Calculated properties

Within r2SCAN+rVV10, cubic holmium oxide Ho₂O₃ (Ia3̄, cubic) (remark: 4f moments left out) is found to have a magnetic moment of 0.00 μ_B/atom.